First-principles data

Be3ZnSTe3 in R3m / MACE-MPA-0+D3(BJ) (machine-learned potential) / K0: 65 GPa
ReSTe(001) surface in F-43m, 10.0 Å thick film / WC / WF: 4.67 eV
sodium lutetium sulfide(11-20) surface in R-3m, 5.8 Å thick film / SevenNet-0 (machine-learned potential) / surface energy per unit area: 0.93 J m⁻²
Cs2HF in R-3m, neutral V_H center, pure-element reservoirs, 28-atom supercell / PET-OMat-S (machine-learned potential) / E_f: 0.74 eV
TaAsP, (100) film, about 12 Å thick (on the ordered crystal's own axes), with Sb for the outermost As / RPBE (remark: doubtful: the average over energy may be far from the value at the Fermi level itself, and can even change the other way) / density of states within about 0.2 eV of the Fermi energy: 0.313 states/eV per atom
Mg3CdCu8 in P-4m2 / DFT (LDA) / density of states within about 0.4 eV of the Fermi energy: 0.364 states/eV per atom
molybdenum(111) surface, 4.5 Å thick film / DFT-PBE (remark: doubtful) / density of states within about 0.2 eV of the Fermi energy: 0.660 states/eV per atom
rhombohedral Bi in R-3m / DFT (LDA) (remark: doubtful) / density of states within about 0.2 eV of the Fermi energy: 0.082 states/eV per atom
Ti2NCl in P-6m2, (11-20) surface, 6.0 Å film / PET-OMAD-S (machine-learned potential) / surface energy per unit area: 1.17 J m⁻²
IGZO(11-20) surface in R3m, 8.3 Å thick film / vdW-DF2 / E_vac − E_VBM: 6.41 eV
PtCu2(100) surface in I4/mmm, 5.5 Å thick film / DFT-r2SCAN / density of states within about 0.2 eV of the Fermi energy: 0.608 states/eV per atom
zinc-blende GaN in F-43m, (110) surface, 7.9 Å film / DFT-PBE / calculated minimum vertical band gap: 1.752 eV; vs lab value: bulk GaN (cubic, F-43m): band gap = 3.3 eV